DFT results

hexagonal Ge<sub>3</sub>Sb<sub>4</sub> in P6<sub>3</sub>/m, hexagonal / GGA-PBEsol / elastic modulus C<sub>11</sub>: 34.79 GPa / elastic modulus C<sub>12</sub>: 18.60 GPa / elastic modulus C<sub>13</sub>: 25.14 GPa / elastic modulus C<sub>33</sub>: 59.89 GPa / elastic modulus C<sub>44</sub>: -0.86 GPa
fcc Nb / CHGNet 0.3.0 (machine-learned potential) (remark: doubtful: the cell is unstable against strain in DFT) / elastic modulus C<sub>11</sub>: 135.6 GPa / elastic modulus C<sub>12</sub>: 149.1 GPa / elastic modulus C<sub>44</sub>: 27.89 GPa
trigonal GeSSe in P3m1, trigonal / PBE+D3(BJ) (remark: doubtful) / elastic modulus C<sub>11</sub>: 98.70 GPa
cubic SnO in F-43m, cubic / DFT-LDA (remark: doubtful: the cell is unstable against strain in DFT) / elastic modulus C<sub>11</sub>: 68.92 GPa / elastic modulus C<sub>12</sub>: 71.63 GPa / elastic modulus C<sub>44</sub>: -42.28 GPa
bcc Au / MACE-MPA-0 (machine-learned potential) / elastic modulus C<sub>11</sub>: 132.8 GPa / elastic modulus C<sub>12</sub>: 142.8 GPa / elastic modulus C<sub>44</sub>: 52.03 GPa
cubic Pd<sub>2</sub>ZnBi in Fm-3m, cubic / PET-OMAD-S (machine-learned potential) / elastic modulus C<sub>11</sub>: 129.2 GPa / elastic modulus C<sub>12</sub>: 117.2 GPa / elastic modulus C<sub>44</sub>: -16.50 GPa
TaCu in P-6m2 / EAM (force field) / elastic modulus C<sub>11</sub>: 75.18 GPa / elastic modulus C<sub>12</sub>: 251.8 GPa / elastic modulus C<sub>13</sub>: 53.77 GPa / elastic modulus C<sub>33</sub>: 243.6 GPa / elastic modulus C<sub>44</sub>: 27.83 GPa
cubic VNi<sub>2</sub>Pb in Fm-3m, cubic / PET-OMat-S (machine-learned potential) / elastic modulus C<sub>11</sub>: 127.2 GPa / elastic modulus C<sub>12</sub>: 136.9 GPa / elastic modulus C<sub>44</sub>: 25.81 GPa
RbAgI2 in P-3m1 / PET-OMat-S (machine-learned potential) / elastic modulus C<sub>11</sub>: 24.89 GPa / elastic modulus C<sub>12</sub>: 15.63 GPa / elastic modulus C<sub>13</sub>: 13.22 GPa / elastic modulus C<sub>33</sub>: 34.27 GPa / elastic modulus C<sub>44</sub>: 4.21 GPa
GaSbSTe2 in R3m / PET-OMat-S+D3(BJ) (machine-learned potential) (remark: doubtful: the cell is unstable against strain in DFT) / elastic modulus C<sub>11</sub>: 47.93 GPa / elastic modulus C<sub>12</sub>: 64.71 GPa / elastic modulus C<sub>13</sub>: 30.64 GPa / elastic modulus C<sub>33</sub>: 43.22 GPa / elastic modulus C<sub>44</sub>: -23.66 GPa
Pb2ZnS2Se in P-3m1 / PET-OMat-S (machine-learned potential) / elastic modulus C<sub>11</sub>: 50.81 GPa / elastic modulus C<sub>12</sub>: 68.35 GPa / elastic modulus C<sub>13</sub>: 43.00 GPa / elastic modulus C<sub>33</sub>: 92.96 GPa / elastic modulus C<sub>44</sub>: 18.17 GPa
trigonal Ba<sub>2</sub>CrMnO<sub>6</sub> in P-3m1, trigonal / PET-OMat-S (machine-learned potential) / elastic modulus C<sub>11</sub>: 114.2 GPa / elastic modulus C<sub>12</sub>: 82.98 GPa / elastic modulus C<sub>13</sub>: 20.01 GPa / elastic modulus C<sub>33</sub>: 235.6 GPa / elastic modulus C<sub>44</sub>: -29.35 GPa
L12 Fe3Ni in Pm-3m / GGA-PBE (remark: doubtful: the cell is unstable against strain in DFT) / elastic modulus C<sub>11</sub>: 146.4 GPa / elastic modulus C<sub>12</sub>: 166.7 GPa / elastic modulus C<sub>44</sub>: 64.59 GPa
trigonal PbCdSe<sub>2</sub> in P3m1, trigonal / MACE-MPA-0 (machine-learned potential) / elastic modulus C<sub>11</sub>: 37.91 GPa / elastic modulus C<sub>12</sub>: 23.35 GPa / elastic modulus C<sub>13</sub>: 24.44 GPa / elastic modulus C<sub>33</sub>: 50.53 GPa / elastic modulus C<sub>44</sub>: -6.44 GPa
hexagonal Zn<sub>2</sub>PI in P-6m2, hexagonal / PET-OMAD-S (machine-learned potential) / elastic modulus C<sub>11</sub>: 51.05 GPa / elastic modulus C<sub>12</sub>: 100.1 GPa / elastic modulus C<sub>13</sub>: 31.22 GPa / elastic modulus C<sub>33</sub>: 123.7 GPa / elastic modulus C<sub>44</sub>: -3.27 GPa
rhombohedral LaAuO<sub>2</sub> in R-3m, rhombohedral, at 10 GPa / GGA-PBEsol / elastic modulus C<sub>11</sub>: 195.5 GPa / elastic modulus C<sub>12</sub>: 110.1 GPa / elastic modulus C<sub>13</sub>: 125.2 GPa / elastic modulus C<sub>33</sub>: 255.7 GPa / elastic modulus C<sub>44</sub>: -6.87 GPa